Calculations on ordered InTe0.5Se0.25S0.25 (P3m1) (-0.5% axial strain in the [11-20] direction) with PET-OMat-S+D3(BJ) (machine-learned potential) yield an energy relative to the unstrained cell of 0.118 meV/atom and a uniaxial stress, positive in tension of -0.244 GPa.
Calculations on CdKSb (P4/nmm) (-0.75% axial strain in the [110] direction) with r2SCAN meta-GGA yield an energy relative to the unstrained cell of 0.207 meV/atom and a uniaxial stress, positive in tension of -0.291 GPa.
With DFT (PBE), we obtain for ZnTe (F-43m) (+2.25% biaxial strain in the (001) plane) an energy relative to the unstrained cell of 4.570 meV/atom and a mean in-plane stress, positive in tension of 1.292 GPa.
Calculations on CsCl-type LaZn (Pm-3m) (-3% biaxial strain in the (111) plane, other dimensions held) with PET-OMAD-S (machine-learned potential) yield an energy relative to the unstrained cell of 18.37 meV/atom and a mean in-plane stress, positive in tension of -4.247 GPa.